Calculated properties

* ZrO₂ with the monoclinic P21/c structure and dual cation substitution by Sc (12.5%) and Mo (6.25%), stress-free, one quasi-random Zr26Sc4Mo2O64 cell: r2SCAN meta-GGA average low-frequency dielectric constant at constant strain 21.6, lowest principal static dielectric constant at constant strain 17.1, intermediate principal static κ at fixed strain 22.5, ε_max^S (static, largest principal value) 25.0
* monoclinic hafnium dioxide, Ta_Hf-Zr_Hf pair, charge -1, spin 1, about C1 symmetry, nucleus: Hf with 7 O at 2.06 to 2.25 Å, 3.39 Å from the atom with the most spin: HSE06 hybrid DFT integrated spin magnetization in the atom's Voronoi volume 0.013 electrons, s-orbital spin population in the atom's PAW sphere 0.001 electrons, atomic d spin population ρd (PAW sphere) 0.011 electrons
* CuCl(110), reaction Cu(CH3COO)* → Cu vacancy + Cu(CH3COO)(g) at a top Cu atom (originally bonded to 3 Cl), 1.60 nm² cell: ωB97M-V//r2SCAN+rVV10 (remark: not checked against measurements; the whole slab distorted, so it may not be the real surface) desorption energy of the volatile etch product 2.80 eV
* am-Al₂O₃ with a surface F concentration of 7.2 at./nm², surface O atom (bonded to O and 3 Al; 3.6 Å below the adsorbate-free surface's top heavy atom) beside reacted F2 (split into 2 × F (on Al)), coverage 0.90 per nm²: r2SCAN+rVV10 (remark: one small patch, and a learned potential made the glass; the surface is metastable, as it has a lower form; other products may be lower) d_O-O 1.53 Å, shortest O–Al bond length 1.86 Å, d_max(O–Al) 2.17 Å
* the gas-phase dissociative ionization e⁻ + ZnEt(SMe) → ZnEt + SMe⁺ (rearranged) + 2 e⁻: B2GP-PLYP-D3(BJ)//ωB97X-D3(BJ) (remark: not checked against measurements) minimum energy thermochemically required for the reaction at 0 K 11.19 eV
* wurtzite ZnO with Na on 25% of the cation sites and In on 25% of the cation sites, stress-free, one quasi-random Zn24Na12In12O48 cell, single domain: HSE06 hybrid DFT (remark: not checked against measurements) stiffness coefficient C11 134 GPa, stiffness coefficient C12 78 GPa, stiffness coefficient C13 69 GPa, stiffness coefficient C33 97 GPa, stiffness coefficient C44 34 GPa
* an O vacancy with added F near the interface of amorphous La2O3 on amorphous SiO2, 6.1 Å into the amorphous La2O3 from interface 1: r2SCAN meta-GGA (remark: one site in one model; includes a wider rearrangement of the stack; not checked against measurements) Eb(F) referenced to F interstitial 5.2 Å inside a-La₂O₃, bound > 0, EF = EC of a-La₂O₃ -1.26 eV
* otherwise clean AlAs(110) surface, reaction Ga(CH3)2* → GaCH3* + CH3* (decomposition of an adsorbed fragment; the group's CH3 moves to a surface Al atom that is three or more bonds from its site, and its Ga atom bonds to a surface As atom that is two bonds from its site) at two bonded surface atoms (Al-CH3 and As-Ga(CH3)2), 1.36 nm² cell: r2SCAN+rVV10 C–Al distance for the bond formed in the reaction, in the product 1.97 Å, Ga–As distance for the bond formed in the reaction, in the product 2.51 Å